Simulation summary

Within LAK on r2SCAN geometries, an O atom (bonded to 2 In and 2 Ga; 3.15 Å from the defect) at an O vacancy (charge 0; the missing O was bonded to 1 In, 1 Ga and 2 Zn; nearest metals Zn at 1.5 Å, Ga at 2.0 Å, Zn at 2.3 Å, In at 2.9 Å and Ga at 3.3 Å) in amorphous InGaZnO4 (remark: such values missed their lab check; a learned potential made the glass) is found to have an electric quadrupole coupling constant C_Q of the O-17 nucleus of -2.01 MHz.
Within r2SCAN with semicore states, an O atom (bonded to 1 In and 3 Zn at 1.92 to 2.19 Å) in amorphous oxide with a metal composition of In:Ga:Zn = 1:1:2 (quenched sample no. 3, free of defects) (remark: such values missed their lab check; a learned potential made the glass) is found to have an electric quadrupole coupling constant C_Q of the O-17 nucleus of 1.22 MHz.